Simulation summary

compound; case; method; remark; mean Bader charge of the interlayer's H atoms [e]; minimum H–Ir separation [Å]
fcc-Ir(111)/H/fcc-Ir(111) with an interfacial H areal density of 6.9 nm⁻²; stack given from the bottom upwards, close-packed rows parallel, two leads in alignment; r²SCAN; an idealized interface; -0.11; 1.80